First-principles data

[a learned potential, Reuss's bound at 300 K, on a structure that the potential relaxed and DFT didn't] PrNi4In (F-43m): Reuss bulk modulus at room temperature from a machine-learning interatomic potential = 120.6 GPa